scalar-relativistic MP2 run on isolated neutral Be–K diatomic system, lowest electronic state found, spin-unrestricted (remark: unlike r2SCAN's) finished: net number of unpaired spins (0.7 Å apart) = 1, net number of unpaired spins (1.1 Å apart) = 1, net number of unpaired spins (1.2 Å apart) = 1, net number of unpaired spins (1.6 Å apart) = 1
rev-vdW-DF2 run on *CH3C(CH)CHC(C)CH2 + *O → *CH3C(C)CHC(C)CH2 + *OH on Ru(10-15) (remark: not checked against measurements) finished: reaction energy (each species adsorbed separately) = -0.56 eV
RPBE on rescaled rev-vdW-DF2 geometries run on Ru-doped stepped Ir(211) (one substitutional dopant in the top plane) (remark: the same calculation in rev-vdW-DF2 missed its lab check on pure metals) finished: substitution energy (Ru taken from solid Ru, Ir returned to solid Ir) = 0.13 eV, segregation energy (from the like site 4.6 Å deep, negative if this site is favored) = 0.30 eV
RPBE//rev-vdW-DF2 run on adsorbed I2 on the Al-terminated γ-TiAl(110) surface (remark: the same calculation in rev-vdW-DF2 missed its lab check) finished: adsorption energy (negative if bound) = -0.90 eV, formation energy (against HI(g) and H2(g)) = -0.83 eV
ωB97X-D3(BJ) run on the gas-phase ligand exchange NbCl5 + Al(N(CH3)2)3 → Nb(N(CH3)2)Cl4 + Al(N(CH3)2)2Cl finished: Nb-Cl distance (reacting bond in the first reactant) = 2.30 Å, Nb-Cl Mayer bond order (reacting bond in the first reactant) = 1.13, Hirshfeld charge on the Nb in the first reactant = 0.74 e, Al-N distance (reacting bond in the second reactant) = 1.78 Å, Al-N Mayer bond order (reacting bond in the second reactant) = 1.11, Hirshfeld charge on the Al in the second reactant = 0.58 e
rev-vdW-DF2 on r2SCAN+rVV10 geometries run on one Mo atom on a free-standing 1H-WSe2 sheet with a WSe3 vacancy complex cut from the top side, three Se neighbours of the missing W being absent (remark: not checked against measurements; a trap on the path costs more to leave; leaving the opening costs more) finished: barrier to pass through the sheet from where it lands (from above) = 0.89 eV, barrier to pass through the sheet from where it lands (from below) = 0.21 eV
r2SCAN+rVV10 run on α-cristobalite SiO2(101) with 4.9 single Si-OH groups per nm², reaction O-Hf(OMe)3* + H2S → O-Hf(OMe)2(SH)* + MeOH (co-reactant's ligand exchange; following O-H* + Hf(OMe)4 → O-Hf(OMe)3* + MeOH; the grafted Hf is bonded to one O and one OH of the surface), 1.63 nm² cell finished: zero-point correction to the activation barrier (from the adsorbed state) = -0.05 eV, zero-point correction to the transition-state energy (relative to the separated reactants) = 0.01 eV, zero-point correction to the adsorption energy before reaction = 0.06 eV, zero-point correction to the reaction energy (from the separated reactants to the separated products) = 0.09 eV
DFT (r2SCAN) run on monoclinic HfO2 (#14), point defect Sc_Hf, charge -1, atom: O with 2 Hf at 2.02 to 2.10 Å and 1 Sc at 2.06 Å, 2.1 Å from the defect finished: Bader charge of O (ground state) = -1.29 e, change in the Bader charge of O (from the perfect crystal) = 0.00 e
r2SCAN-D4//ωB97X-D3(BJ) run on the gas-phase dissociation ZrF2Cl2 → ZrF2Cl + Cl (remark: not checked against measurements) finished: bond dissociation energy at 0 K = 5.05 eV
PBEsol + non-self-consistent spin-orbit coupling on rescaled r2SCAN geometries run on Au (Fm-3m), free-standing 0.73 nm thick (110) film, 5 atomic layers, 300 K, current along [001] (remark: not checked against measurements) finished: ballistic conductance per width (Fermi level shifted by -0.2 eV) = 6.12 G₀/nm, ballistic conductance per width (Fermi level shifted by -0.1 eV) = 6.39 G₀/nm, ballistic conductance per width (Fermi level shifted by +0.1 eV) = 6.49 G₀/nm, ballistic conductance per width (Fermi level shifted by +0.2 eV) = 6.54 G₀/nm
ωB97M-V//ωB97X-D3(BJ) run on gaseous YF2⁻, anion of: yttrium difluoride finished: ground-state spin multiplicity = 1
hybrid DFT (HSE06) run on V_O–F complex near the a-HfO2/a-In2O3 interface, 0.0 Å into the amorphous HfO2 from interface 1 (remark: one site in one model; a lower structure may be missing; not checked against measurements) finished: passivation reaction energy (negative if exothermic) exchanging atoms with F2 molecules (Fermi level at mid-gap of amorphous In2O3) = -3.20 eV, passivation reaction energy (negative if exothermic) from HF, releasing 1/2 H2 (Fermi level at mid-gap of amorphous In2O3) = -0.30 eV
DFT (r2SCAN) run on amorphous In-Ga-Zn-O (In:Ga:Zn = 2:1:2), Ga atom (bonded to 4 O; 3.61 Å from the defect) at an O vacancy holding one H (charge +1; as H on metal; the missing O was bonded to 1 In, 1 Ga and 1 Zn; nearest metals Ga at 1.6 Å, Zn at 2.0 Å, In at 2.4 Å, Zn at 3.5 Å and Zn at 3.7 Å) (remark: not checked against measurements; a learned potential made the glass; without the cell's charged background, about 0.2 eV higher per unit of positive charge; with the core hole its sign may differ) finished: initial-state Ga 1s binding-energy shift (relative to its element's mean in the defect-free film) = -0.07 eV, initial-state Ga 1s binding-energy shift (relative to the same atom without the defect) = 0.16 eV
r2SCAN+rVV10 run on Ba-doped tetragonal (P42/nmc) HfO2 with Ba on 3.12% of cation sites and compensating vacancies on 1.56% of O sites, clamped to the polar phase's (111) plane at -1% biaxial strain, in its own lowest orientation, one quasi-random Hf31BaO63 cell (remark: this method missed its lab check; the tetragonal cell is distorted, and is tetragonal only on average) finished: energy relative to the polar Pca21 film = 51.4 meV per formula unit
a mean-field microkinetic model on RPBE//rev-vdW-DF2 (worse than guessing on published processes) run on thermal ALD of NiSi2 on its own Si-terminated (111) facet with Ni(iPr2DAD)2 in the first half-cycle and Si3H8 in the second, doses: 10 Pa for 2 s then 100 Pa for 10 s, with 5 s purges, iPr-dad: 1,4-diisopropyl-1,4-diazabutadiene (remark: this model missed its lab check; growth from the precursor alone may be false; the model has no sink for the precursor's carbon, so any that stays limits growth; no growth of NiSi2; that may be false, as this functional puts deposition too far uphill) finished: net Ni growth per cycle (100 °C) = 0.00 atoms/nm², net Si growth per cycle (100 °C) = 0.00 atoms/nm², net Ni growth per cycle (200 °C) = 0.00 atoms/nm², net Si growth per cycle (200 °C) = 0.00 atoms/nm², net Ni growth per cycle (300 °C) = 0.00 atoms/nm², net Si growth per cycle (300 °C) = 0.00 atoms/nm²
HSE06 on r2SCAN geometries run on N-doped 4H-SiC (P6₃mc, 1.0×10²¹ cm⁻³, 2.08% of Si sites substituted), periodic array of neutral dopants, site beside 4 C (hexagonal), at the undoped r2SCAN lattice, site symmetry 3m, no spin-orbit coupling (remark: not checked against measurements; another form is close in energy, and other methods may prefer it) finished: shift on doping of the lowest level into which the conduction band edge splits (majority spin) = -0.058 eV, spectral weight of the lowest level into which the conduction band edge splits (majority spin) = 25 %, shift on doping of the second-lowest level into which the conduction band edge splits (majority spin) = 0.087 eV, spectral weight of the second-lowest level into which the conduction band edge splits (majority spin) = 65 %
r2SCAN-D4//ωB97X-D3(BJ) run on gas-phase dissociative ionization e⁻ + InMe2(OtBu) → InMe(OtBu) + CH3⁺ + 2 e⁻ (remark: not checked against measurements) finished: thermochemical threshold energy at 0 K = 12.46 eV
DFT-LDA run on Tm-doped monoclinic ZrO2 (P21/c) with Tm on 12.5% of cation sites and charge-compensating vacancies on 3.12% of O sites, stress-free, one quasi-random Zr28Tm4O62 cell finished: mean static permittivity (at fixed strain) = 18.3, lowest principal static permittivity (at fixed strain) = 16.0, middle principal static permittivity (at fixed strain) = 18.6, highest principal static permittivity (at fixed strain) = 20.3
r2SCAN-D4//ωB97X-D3(BJ) run on pre-reaction complex of the gas-phase reaction SiCl3(CH2CH2CH3) + Si(NH2)(OSiH3)3 → SiCl2(NH2)(CH2CH2CH3) + SiCl(OSiH3)3, singlet; second reactant: a molecular model of an amino group on oxide; surface modeled: silicon oxynitride (remark: not checked against measurements) finished: enthalpy at 298 K relative to the separated reactants = -22.1 kJ/mol
DFT (PBEsol) run on BaZn5 (Cmcm), r2SCAN structure, axes c < b < a finished: product ρλ of resistivity and mean free path (constant mean free path, along a) = 24.3 ×10⁻¹⁶ Ω m², product ρλ of resistivity and mean free path (constant mean free path, along b) = 20.2 ×10⁻¹⁶ Ω m², product ρλ of resistivity and mean free path (constant mean free path, along c) = 15.2 ×10⁻¹⁶ Ω m², product ρλ of resistivity and mean free path (constant mean free path, from the conductivity's mean over directions) = 19.2 ×10⁻¹⁶ Ω m²
DFT (PBEsol) run on single Ru adatom on Mo(110) with Cu in a quarter of its top layer (remark: the same calculation in r2SCAN+rVV10 missed its lab check on metal adatoms; the added element's arrangement is assumed) finished: adsorption energy from the free atom (negative if bound) = -7.006 eV
PBEsol on r2SCAN+rVV10 geometries run on perovskite CaTiO3 with 7 Ti replaced by Hf in a supercell of 8 formula units, one quasi-random cell, stress-free, space group P-1, pseudocubic axes a ≤ b ≤ c (remark: this method missed its lab check) finished: optical permittivity along a = 4.59, optical permittivity along b = 4.64, optical permittivity along c = 4.66
LAK on r2SCAN geometries run on a-InGaZnO4 obtained at a quenching rate of 3 K ps⁻¹, defect-free (remark: such values missed their lab check; a learned potential made the glass) finished: mean size of the quadrupole coupling C_Q of ⁶⁷Zn (highest of 7 quenched samples) = 24.5 MHz, scatter (1σ) of the mean size of the quadrupole coupling C_Q of ⁶⁷Zn (over 7 quenched samples) = 1.2 MHz, mean size of the quadrupole coupling C_Q of ⁷¹Ga (mean over 7 quenched samples) = 15.9 MHz, mean size of the quadrupole coupling C_Q of ⁷¹Ga (lowest of 7 quenched samples) = 14.6 MHz, mean size of the quadrupole coupling C_Q of ⁷¹Ga (highest of 7 quenched samples) = 17.6 MHz, scatter (1σ) of the mean size of the quadrupole coupling C_Q of ⁷¹Ga (over 7 quenched samples) = 1.0 MHz
HSE06 on r2SCAN geometries run on amorphous In-Ga-Zn-O (In:Ga:Zn = 2:1:1), Ga atom (with a share of the trapped electrons; neighbours O at 1.89, 1.90 and 1.96 Å; nearest metal In at 2.87 Å; 1.43 Å from the defect) at an O vacancy (charge 0; the missing O was bonded to 1 In, 1 Ga and 1 Zn; nearest metals Ga at 1.4 Å, In at 1.8 Å, Zn at 2.0 Å, In at 3.6 Å and In at 3.8 Å) (remark: such values missed their lab check; a learned potential made the glass) finished: quadrupole coupling C_Q of ⁷¹Ga = -16.4 MHz, field-gradient asymmetry η = 0.78